Simulation summary

Mo8CuAg in P-1
functional: vdW-DF2
remark: doubtful: it includes the strain energy of another functional's geometry
formation energy: 0.37 eV atom⁻¹

Hf2WSi6 in C222
functional: rSCAN
formation energy: -0.39 eV atom⁻¹